Relaxed structures from a DFT study of an N dangling bond (backed by two Si) near the interface of Si3N4 on GaN(1-100)

They can include metastable forms and reference structures, such as a clean host or a free molecule. Learned potentials proposed many of the starting structures, and made any amorphous part.

A periodic cell (Ga80H17N150Si50, net moment 1 μB), relaxed in HSE06:
297
Lattice="12.7344 0 0 0 10.3688 0 -0.7444 -0.0573 24.4299" pbc="T T T"
H 7.714 9.918 0.011
Ga 7.797 2.615 0.449
Ga 4.693 2.439 0.451
Ga 10.954 2.45 0.531
N 4.572 4.485 0.5
N 1.439 9.624 0.613
Ga 1.48 2.536 0.657
N 10.85 4.465 0.745
N 1.316 4.585 0.685
N 7.713 4.629 0.682
N 10.858 9.699 0.702
Ga 1.294 7.7 0.905
Ga 10.847 7.733 0.937
Ga 4.565 7.76 0.931
N 4.745 9.702 0.862
Ga 7.718 7.726 0.996
N 7.778 9.665 0.996
N 9.349 1.961 1.541
Ga 12.554 10.344 1.524
N 3.106 1.942 1.599
N 12.558 1.929 1.556
N 6.264 2.006 1.577
Ga 2.971 5.144 1.568
Ga 3.04 10.35 1.639
Ga 9.366 0.024 1.741
Ga 6.122 5.138 1.669
Ga 9.294 5.144 1.731
Ga 12.463 5.151 1.684
Ga 6.229 0.07 1.802
N 2.926 7.096 1.75
N 6.105 7.071 1.849
N 12.433 7.11 1.843
N 9.296 7.084 1.885
Ga 12.53 2.548 3.435
Ga 3.029 2.568 3.446
Ga 9.346 2.564 3.444
N 2.979 4.522 3.434
N 12.534 9.725 3.424
Ga 6.188 2.581 3.455
N 6.135 4.519 3.499
N 9.314 4.503 3.542
N 12.501 4.5 3.506
N 2.982 9.707 3.473
Ga 2.945 7.741 3.568
Ga 6.131 7.758 3.628
Ga 12.488 7.764 3.617
N 6.171 9.722 3.592
N 9.362 9.722 3.557
Ga 9.32 7.758 3.654
N 1.407 1.938 4.369
N 4.597 1.938 4.41
N 7.767 1.939 4.41
N 10.944 1.932 4.39
Ga 1.379 5.144 4.401
Ga 4.543 5.16 4.426
Ga 1.383 10.352 4.383
Ga 4.556 10.355 4.444
Ga 10.969 10.352 4.426
Ga 7.768 -0.009 4.474
Ga 10.918 5.146 4.456
Ga 7.723 5.159 4.457
N 1.361 7.103 4.48
N 4.526 7.113 4.498
N 7.718 7.11 4.529
N 10.912 7.102 4.532
Ga 1.388 2.56 6.236
N 1.376 9.703 6.23
Ga 4.574 2.572 6.262
Ga 7.751 2.568 6.269
Ga 10.936 2.555 6.258
N 1.382 4.513 6.251
N 4.553 4.524 6.268
N 7.723 4.516 6.288
N 10.913 4.505 6.292
Ga 1.365 7.742 6.303
Ga 7.722 7.75 6.344
Ga 10.91 7.739 6.344
Ga 4.54 7.754 6.322
N 4.544 9.711 6.271
N 7.753 9.706 6.287
N 10.953 9.699 6.264
Ga 6.148 -0.014 7.168
N -0.197 1.918 7.187
N 2.974 1.934 7.185
N 6.158 1.941 7.209
N 9.346 1.923 7.194
Ga -0.215 5.133 7.194
Ga 9.313 5.14 7.223
Ga 2.965 5.153 7.203
Ga 6.138 5.159 7.221
N 2.95 7.108 7.223
N 6.127 7.114 7.245
N 9.309 7.094 7.245
N 12.512 7.09 7.218
Ga -0.194 10.332 7.19
Ga 2.95 10.347 7.18
Ga 9.354 10.337 7.176
Ga -0.198 2.529 9.05
Ga 2.976 2.578 9.034
N -0.217 4.481 9.03
N 2.976 4.527 9.049
Ga -0.246 7.719 9.043
Ga 2.947 7.751 9.047
N -0.188 9.677 9.026
N 2.955 9.708 9.012
N 6.146 9.721 8.978
N 9.339 9.676 8.986
Ga 9.341 2.547 9.051
Ga 6.159 2.587 9.067
N 6.139 4.531 9.06
N 9.288 4.495 9.062
Ga 9.281 7.72 9.078
Ga 6.127 7.764 9.076
Ga 4.562 0.026 9.875
Ga 10.904 5.086 9.95
N 10.888 7.04 9.936
N 1.346 7.087 9.946
Ga 7.75 10.344 9.877
Ga 10.929 10.282 9.913
N 1.412 1.902 9.991
N 7.756 1.939 9.999
N 10.942 1.869 9.972
N 4.549 1.985 10.007
Ga 1.37 5.126 9.961
Ga 7.704 5.147 10.043
Ga 4.568 5.169 10.012
N 4.528 7.122 9.982
N 7.689 7.099 10.036
Ga 1.391 10.316 9.993
N 7.747 9.675 11.642
N 4.607 9.772 11.648
N 10.936 9.576 11.692
Ga 10.96 2.446 11.832
Ga 1.445 2.515 11.836
N 10.887 4.388 11.754
N 1.39 4.46 11.784
Ga 10.825 7.633 11.759
Ga 1.285 7.726 11.751
Ga 4.476 7.815 11.783
Ga 7.787 2.582 11.864
Ga 4.555 2.659 11.873
N 7.646 4.535 11.906
N 4.593 4.607 11.877
Ga 7.642 7.752 11.895
N 1.422 9.684 11.855
Ga 6.219 0.034 12.56
N -0.311 6.951 12.631
Ga 9.346 10.129 12.628
N 6.161 1.956 12.653
Ga -0.25 4.95 12.711
N 2.843 7.092 12.701
Ga -0.24 10.238 12.75
N 9.369 1.718 12.798
N -0.11 1.845 12.754
Ga 9.319 4.942 12.792
Ga 2.929 5.157 12.759
N 9.263 6.927 12.754
Ga 3.125 10.323 12.766
N 5.99 7.36 12.93
N 3.018 1.919 12.976
Ga 6.101 5.287 13.032
H 6.152 2.14 13.656
N 3.827 9.153 14.139
H 11.959 9.869 14.142
Si 2.655 7.968 14.226
N 8.941 9.173 14.206
Si -0.311 7.408 14.297
N 9.285 3.856 14.374
N -0.343 4.037 14.355
N 3.144 4.339 14.411
Si 9.266 7.519 14.43
Si 5.439 8.54 14.351
N 6.364 9.949 14.389
Si 9.567 2.167 14.522
Si -0.124 2.377 14.46
Si 2.888 2.655 14.642
N 1.043 8.436 14.617
N 5.987 4.981 14.976
N 10.867 7.496 14.953
N 11.155 1.761 15.128
Si 7.871 10.005 15.211
N 1.381 2.143 15.393
N 0.267 6.277 15.422
Si 4.449 4.411 15.52
N 8.405 6.294 15.452
H 11.167 0.845 15.557
N 8.58 1.191 15.648
N 2.854 7.124 15.682
N 5.553 7.553 15.74
N 4.251 2.643 15.79
Si 9.16 4.661 15.854
Si -0.392 4.819 15.855
H 10.92 7.277 15.94
Si 6.747 6.283 15.995
Si 1.254 7.432 16.097
H 7.312 3.495 16.476
N 10.748 4.861 16.525
N 7.696 9.004 16.575
Si 4.173 7.092 16.679
H 6.731 8.7 16.668
N 2.189 0.103 16.89
N 8.245 3.527 16.882
N 4.227 5.348 17.002
Si 1.593 1.753 17.137
H 1.564 4.837 17.096
N 0.62 4.492 17.228
Si 8.626 1.846 17.312
Si 4.404 2.232 17.451
N 0.758 8.002 17.576
N 6.62 6.215 17.805
H 9.855 9.683 17.776
Si 1.005 9.708 17.852
N 12.014 9.938 17.948
N 4.75 0.596 18.009
N 3.798 8.092 18.046
Si 8.449 9.404 18.035
N 2.833 2.526 18.123
Si 10.812 5.353 18.137
Si 3.4 9.844 18.083
N 5.632 3.272 18.198
Si 5.409 5.072 18.198
N 7.686 0.633 18.329
N 0.216 1.996 18.274
N 10.072 2.09 18.295
N 10.833 7.048 18.334
Si 12.041 8.205 18.484
Si 11.483 1.04 18.717
Si 0.343 3.701 18.72
Si 6.143 0.241 19.035
N 9.295 5.112 18.997
H 2.532 6.061 18.977
N 8.306 8.001 19.048
N 11.547 4.22 19.231
N 2.067 9.853 19.223
Si 6.665 7.388 19.339
Si 9.942 3.506 19.414
Si 9.457 6.817 19.434
Si 3.496 7.056 19.434
N 5.911 8.972 19.423
N 5.025 6.042 19.715
Si 2.758 2.93 19.832
Si 5.787 2.777 19.876
N 1.548 4.187 19.904
H 7.486 4.401 19.932
N -0.149 8.371 20.084
H 5.386 8.985 20.295
N 11.057 0.468 20.381
N 4.321 3.394 20.407
N 5.951 1.184 20.506
Si 1.482 8.94 20.512
N 6.932 3.851 20.592
N 2.847 7.882 20.807
N 9.446 2.825 20.941
H 12.083 3.361 20.945
N 2.153 1.851 20.99
N 10.013 6.913 21.014
Si 4.902 4.86 21.096
N 7.032 7.245 21.059
H 10.781 6.263 21.187
Si 11.88 9.513 21.177
H 2.795 1.157 21.342
Si 1.799 5.007 21.443
Si 10.636 1.722 21.569
N -0.618 2.555 21.56
N 3.417 5.298 21.798
N 0.707 9.793 21.804
Si 8.023 3.247 21.882
Si 0.987 2.345 22.141
Si 5.881 1.028 22.304
N 1.199 6.402 22.347
Si 9.797 7.83 22.4
H 11.6 3.928 22.462
Si 2.646 7.469 22.493
Si 6.97 8.291 22.485
N 10.999 9.061 22.549
N 1.276 3.943 22.647
N 5.608 4.882 22.687
N 8.54 9.044 22.665
N 5.754 9.608 22.69
N 7.116 2.118 22.903
N 8.473 4.609 22.853
N 11.488 4.867 22.863
N 2.7 9.196 23.111
N 10.157 1.329 23.205
N 4.43 1.272 23.307
Si 0.368 5.208 23.416
Si 4.09 5.317 23.401
Si 9.86 10.029 23.398
Si 1.229 10.095 23.38
Si 7.031 5.377 23.497
Si 4.192 9.939 23.543
N 1.043 1.407 23.552
Si 9.978 5.163 23.572
N 9.895 6.823 23.742
N 3.759 6.942 23.676
N 6.888 7.062 23.68
H 0.037 6.824 24.074

A periodic cell (Ga80H17N150Si50, charge -1), relaxed in HSE06:
297
Lattice="12.7344 0 0 0 10.3688 0 -0.7444 -0.0573 24.4299" pbc="T T T"
Ga 4.689 2.418 0.443
Ga 7.787 2.607 0.434
Ga 10.94 2.435 0.518
N 4.558 4.464 0.533
N 1.432 9.607 0.621
Ga 1.472 2.523 0.656
N 1.302 4.573 0.698
N 7.7 4.614 0.679
N 10.848 9.688 0.696
N 10.835 4.453 0.751
Ga 1.285 7.684 0.906
Ga 4.559 7.75 0.934
Ga 10.836 7.722 0.923
N 4.734 9.689 0.858
Ga 7.716 7.713 0.974
N 7.769 9.651 0.984
N 9.34 1.95 1.541
Ga 12.542 10.332 1.511
N 3.097 1.929 1.603
N 12.547 1.918 1.554
N 6.258 1.992 1.578
Ga 2.962 5.135 1.573
Ga 3.035 10.337 1.633
Ga 9.355 0.011 1.727
Ga 6.119 5.127 1.669
Ga 9.275 5.136 1.721
Ga 12.445 5.143 1.684
Ga 6.223 0.056 1.785
N 2.916 7.085 1.762
N 12.419 7.101 1.846
N 6.101 7.061 1.853
N 9.291 7.074 1.886
Ga 12.524 2.541 3.428
Ga 3.025 2.56 3.442
Ga 6.184 2.573 3.447
Ga 9.341 2.558 3.433
N 2.973 4.514 3.444
N 12.529 9.72 3.424
N 6.132 4.512 3.506
N 9.308 4.498 3.542
N 12.495 4.494 3.511
N 2.979 9.701 3.476
Ga 2.94 7.736 3.57
Ga 6.13 7.753 3.623
Ga 9.316 7.753 3.646
Ga 12.48 7.759 3.614
N 6.168 9.717 3.588
N 9.357 9.717 3.554
N 1.401 1.934 4.37
N 4.594 1.934 4.411
N 7.764 1.936 4.411
N 10.938 1.929 4.391
Ga 1.373 5.141 4.4
Ga 4.541 5.156 4.425
Ga 1.378 10.349 4.378
Ga 10.964 10.348 4.418
Ga 4.555 10.351 4.438
Ga 10.911 5.142 4.452
Ga 7.72 5.155 4.454
N 1.354 7.1 4.485
N 4.524 7.11 4.502
N 7.716 7.107 4.533
N 10.907 7.099 4.536
Ga 7.765 10.356 4.467
Ga 1.387 2.561 6.232
N 1.376 9.704 6.23
Ga 4.574 2.573 6.258
Ga 7.752 2.569 6.264
Ga 10.936 2.555 6.253
N 1.381 4.514 6.255
N 4.554 4.524 6.272
N 7.725 4.517 6.291
N 10.913 4.505 6.294
Ga 1.364 7.743 6.302
Ga 10.909 7.74 6.343
Ga 4.541 7.754 6.32
Ga 7.723 7.75 6.342
N 4.546 9.712 6.271
N 7.754 9.707 6.286
N 10.953 9.7 6.263
Ga 6.15 -0.012 7.164
N -0.197 1.92 7.187
N 2.975 1.937 7.185
N 6.159 1.944 7.209
N 9.347 1.925 7.194
Ga -0.214 5.136 7.193
Ga 9.314 5.142 7.223
Ga 2.966 5.156 7.202
Ga 6.14 5.161 7.22
N 2.95 7.111 7.225
N 6.128 7.116 7.247
N 9.309 7.096 7.248
N 12.511 7.093 7.222
Ga -0.194 10.334 7.187
Ga 2.951 10.349 7.176
Ga 9.355 10.339 7.172
Ga -0.192 2.535 9.049
Ga 2.982 2.584 9.033
Ga 9.346 2.553 9.049
N -0.211 4.487 9.032
Ga -0.243 7.725 9.045
Ga 2.951 7.756 9.047
N -0.183 9.682 9.025
N 2.959 9.713 9.01
N 6.152 9.726 8.976
N 9.345 9.681 8.984
Ga 6.163 2.593 9.065
N 2.983 4.534 9.051
N 6.146 4.537 9.061
N 9.294 4.501 9.064
Ga 9.286 7.725 9.079
Ga 6.133 7.769 9.077
Ga 4.567 0.034 9.87
Ga 7.756 -0.018 9.874
N 10.892 7.048 9.942
N 1.351 7.094 9.948
Ga 10.935 10.289 9.913
N 1.418 1.909 9.992
N 7.762 1.946 9.996
N 10.948 1.876 9.971
N 4.554 1.993 10.007
Ga 1.377 5.132 9.963
Ga 10.911 5.093 9.952
Ga 4.576 5.176 10.015
Ga 7.71 5.154 10.046
N 4.533 7.129 9.983
N 7.695 7.107 10.039
Ga 1.397 10.323 9.993
N 7.759 9.684 11.639
N 4.614 9.781 11.641
N 10.946 9.585 11.692
Ga 1.458 2.523 11.839
Ga 10.972 2.456 11.832
N 10.9 4.398 11.754
N 1.403 4.468 11.784
Ga 10.831 7.641 11.768
Ga 1.294 7.734 11.756
Ga 4.485 7.824 11.786
Ga 7.798 2.594 11.862
Ga 4.564 2.671 11.875
N 7.658 4.546 11.907
N 4.609 4.618 11.88
Ga 7.652 7.761 11.9
N 1.431 9.692 11.853
Ga 6.225 0.043 12.548
N 6.172 1.965 12.647
N -0.303 6.958 12.634
Ga 9.357 10.142 12.628
Ga -0.237 4.958 12.714
N 2.854 7.1 12.7
N 9.381 1.734 12.791
N -0.098 1.853 12.754
Ga 9.33 4.956 12.795
Ga 2.943 5.166 12.762
N 9.27 6.938 12.766
Ga -0.229 10.246 12.753
Ga 3.137 10.333 12.766
N 6.001 7.371 12.93
N 3.031 1.928 12.979
Ga 6.118 5.302 13.053
H 6.164 2.143 13.652
N 3.843 9.161 14.13
H 11.966 9.879 14.143
Si 2.671 7.978 14.228
N 8.955 9.188 14.206
Si -0.298 7.415 14.303
N 9.3 3.878 14.373
N -0.317 4.046 14.355
N 3.168 4.347 14.408
Si 9.272 7.533 14.45
Si 5.455 8.55 14.357
N 6.372 9.966 14.372
Si 9.578 2.188 14.516
Si -0.107 2.387 14.464
N 1.057 8.445 14.607
Si 2.906 2.667 14.655
N 6.015 4.999 14.99
N 10.88 7.505 14.96
N 11.166 1.775 15.12
Si 7.876 10.033 15.195
N 1.396 2.15 15.397
N 0.288 6.286 15.425
Si 4.472 4.427 15.526
N 8.417 6.314 15.486
H 11.173 0.865 15.562
N 8.586 1.22 15.627
N 2.874 7.149 15.686
N 5.57 7.573 15.747
N 4.26 2.66 15.807
Si 9.173 4.678 15.861
Si -0.369 4.826 15.86
H 10.937 7.283 15.947
Si 6.757 6.308 16.061
Si 1.274 7.448 16.097
H 7.315 3.527 16.493
N 10.769 4.855 16.519
N 7.691 9.034 16.55
Si 4.195 7.115 16.693
H 6.721 8.776 16.69
N 2.207 0.114 16.904
N 8.256 3.548 16.881
N 4.251 5.372 16.979
H 1.572 4.863 17.126
Si 1.607 1.758 17.15
N 0.633 4.498 17.239
Si 8.643 1.871 17.302
Si 4.407 2.252 17.475
N 0.774 8.026 17.564
H 9.884 9.777 17.612
N 6.607 6.253 17.883
Si 1.023 9.722 17.866
N 12.029 9.947 17.949
N 4.761 0.614 18.02
Si 8.507 9.454 17.971
N 2.832 2.534 18.141
Si 10.847 5.342 18.135
N 3.816 8.103 18.063
Si 3.42 9.845 18.101
N 5.609 3.293 18.234
Si 5.373 5.102 18.241
N 7.717 0.667 18.294
N 0.226 1.997 18.275
N 10.09 2.107 18.284
N 10.888 7.033 18.315
Si 12.064 8.211 18.475
Si 11.489 1.044 18.718
Si 0.361 3.698 18.732
H 2.318 6.208 18.856
Si 6.185 0.28 19.019
N 9.325 5.125 18.982
N 8.448 8.074 18.985
N 11.564 4.213 19.241
N 2.08 9.848 19.24
Si 9.947 3.516 19.417
Si 9.512 6.832 19.415
Si 3.418 7.004 19.404
Si 6.854 7.521 19.409
N 5.994 9.014 19.365
N 4.747 5.859 19.683
Si 5.781 2.781 19.908
Si 2.762 2.905 19.864
N 1.559 4.175 19.92
H 7.456 4.451 19.97
N -0.149 8.369 20.078
H 5.399 8.972 20.189
N 11.047 0.458 20.371
N 5.999 1.182 20.504
N 4.308 3.303 20.505
Si 1.48 8.925 20.521
N 6.936 3.842 20.602
N 2.813 7.832 20.807
N 9.443 2.821 20.936
N 2.117 1.816 20.995
H 12.07 3.344 20.956
N 10.027 6.9 21.008
N 6.882 7.176 21.043
Si 4.827 4.842 21.109
H 10.78 6.239 21.2
Si 11.867 9.499 21.176
H 2.78 1.155 21.372
Si 1.767 4.981 21.466
Si 10.616 1.705 21.564
N -0.637 2.533 21.563
N 0.692 9.775 21.81
Si 8.012 3.234 21.878
N 3.368 5.264 21.862
Si 0.962 2.314 22.148
Si 5.885 0.995 22.298
N 1.161 6.377 22.361
Si 9.764 7.82 22.386
Si 6.927 8.194 22.382
H 11.576 3.895 22.476
Si 2.636 7.421 22.491
N 10.975 9.05 22.539
N 1.239 3.91 22.663
N 5.572 4.827 22.703
N 8.509 9.02 22.661
N 5.739 9.585 22.676
N 7.116 2.094 22.904
N 8.457 4.589 22.859
N 11.464 4.834 22.875
N 2.69 9.166 23.108
N 10.136 1.311 23.201
N 4.423 1.252 23.305
Si 0.342 5.182 23.425
Si 4.079 5.287 23.432
Si 9.819 10.006 23.381
Si 1.224 10.069 23.381
Si 7 5.368 23.47
Si 4.191 9.913 23.524
N 1.029 1.38 23.561
Si 9.954 5.15 23.572
N 9.891 6.809 23.733
N 3.736 6.913 23.698
N 6.883 7.04 23.681
H 0.021 6.818 24.079
H 6.962 9.817 24.419
